the initially bare bixbyite In2O3(111) surface at an adsorbed HCl coverage of 10.1 nm⁻² (1.78 nm² cell) was studied in r²SCAN+rVV10 (remark: a rebuilt layer, which a real surface needn't reach; from a provisional projection), where its mean ICOHP of the intact back bonds to In before the modification (lifted surface O bonded to 1 H of the added atoms) equals -3.15 eV and its mean ICOHP of the intact back bonds to In after the modification (lifted surface O bonded to 1 H of the added atoms) equals -3.98 eV.